{"compound": "In₄MgSc₃", "space_group": "I4/mmm", "method": "r2SCAN+rVV10", "bulk modulus [GPa]": 70}
{"compound": "KZnSb", "space_group": "P63/mmc", "method": "r2SCAN+rVV10", "bulk modulus [GPa]": 30}
{"compound": "La3BiO6", "space_group": "P21/c", "method": "DFT (r2SCAN)", "bulk modulus [GPa]": 81}
{"compound": "Ni₂AgTeO₆", "space_group": "P1", "method": "r2SCAN+U", "bulk modulus [GPa]": 154}
{"compound": "FePd2Pt5", "space_group": "I4/mmm", "method": "DFT (r2SCAN)", "bulk modulus [GPa]": 232}
{"compound": "Ni₆La₅", "space_group": "Cmmm", "method": "DFT (r2SCAN)", "bulk modulus [GPa]": 58}
{"compound": "ZrSeS", "space_group": "P3m1", "method": "r2SCAN+rVV10", "bulk modulus [GPa]": 36}
{"compound": "MgP2", "space_group": "Pna21", "method": "DFT (r2SCAN)", "bulk modulus [GPa]": 59}